DFT results

ZrTa2O7 (C2/c) by DFT (r2SCAN) → net magnetic moment μ 0.0 μB per atom
Ti3TaC4 (Pm-3m) by DFT (r2SCAN) → net magnetic moment μ 0.0 μB per atom
O3 S1 Sc1 Ta1 (P4/nmm, No. 129) by r2SCAN+rVV10 → net magnetic moment μ 0.0 μB per atom
B5 N3 O3 (Cc, No. 9) by DFT (r2SCAN) → net magnetic moment μ 0.0 μB per atom
Cu1 O3 Ta1 (R-3c, No. 167) by r2SCAN+U → net magnetic moment μ 0.0 μB per atom
Li7 O2 (P-3m1, No. 164) by DFT (r2SCAN) (remark: the magnetic order is undecided) → net magnetic moment μ 0.0 μB per atom
LaAl3Te6 (P-62m) by r2SCAN+rVV10 → net magnetic moment μ 0.0 μB per atom
Al1 Ca1 O2 (Pbam, No. 55) by DFT (r2SCAN) → net magnetic moment μ 0.0 μB per atom
F8 Mn3 Pd1 (Cmmm, No. 65) by r2SCAN+U → net magnetic moment μ 0.2 μB per atom
Al2 Fe1 Ti1 (I4/mmm, No. 139) by DFT (r2SCAN) → net magnetic moment μ 0.0 μB per atom
Ba1 Se6 Sn1 Y2 (Ima2, No. 46) by DFT (r2SCAN) → net magnetic moment μ 0.0 μB per atom
O6 Pd1 Ta2 (Immm, No. 71) by r2SCAN+rVV10 → net magnetic moment μ 0.0 μB per atom
Sc3WO6 (R32) by r2SCAN+U → net magnetic moment μ 0.0 μB per atom
Ca4 Ni1 O5 (R-3m, No. 166) by r2SCAN+U (remark: the magnetic order is undecided) → net magnetic moment μ 0.2 μB per atom
Bi1 Cs2 H1 (I4mm, No. 107) by DFT (r2SCAN) → net magnetic moment μ 0.0 μB per atom
B1 Ir1 Y1 (P6_3mc, No. 186) by DFT (r2SCAN) → net magnetic moment μ 0.0 μB per atom